HfTa5N6 [P-3m1], B substituting for N (site 3 of 3), 1 in 24 by r²SCAN => unit-cell edge length a 2.947 Å, unit cell dimension c 17.59 Å, average of the 6 shortest interatomic distances from the doping site 2.267 Å, ΔV_atom/V_atom 0.877 %
Sc₃Y₅ [P4mm] by HSEsol => DOS near EF (about ±0.4 eV) 1.460 states/eV per atom
B2 GaRh(110) slab, 4.2 Å thick layer by r²SCAN => DOS near EF (about ±0.2 eV) 0.670 states/eV per atom
B2 AlIr, bismuth on the aluminum site, substituted fraction x = 1/16 by r²SCAN+D3(BJ)-ATM => substitution energy 6.66 eV
CaMgGa2 [Fm-3m], (110) surface, 7.3 Å film by GGA-PBEsol => work function 3.67 eV
In₂SnTi₅ [I4/mmm] by r²SCAN+rVV10 => DOS near EF (about ±0.4 eV) 0.950 states/eV per atom
Br₃Cl₂Cs₂In [Cm] by PET-OMat-S+D3(BJ) (machine-learned potential) => bulk modulus K 10 GPa
TiNb2Mo6 [P-1], (010) surface, 13.3 Å film by r²SCAN+SOC => work function 4.49 eV
K2HfTaO6 [Fm-3m], La substituting for K, 1 in 8 by optB88-vdW (remark: doubtful: it includes the strain energy of another functional's geometry) => substitution energy -7.51 eV
InRu₃Sc₂(100) slab [Cmmm], 8.8 Å thick layer by HSE (remark: doubtful: it includes the strain energy of another functional's geometry) => surface energy per unit area 2.01 J/m²
MgRh2Si [Fm-3m] by AM05 => DOS near EF (about ±0.4 eV) 0.376 states/eV per atom
Mg₃YZn₃(0001) slab [P6₃/m], 11.4 Å thick layer by GGA-PBEsol => DOS near EF (about ±0.2 eV) 0.637 states/eV per atom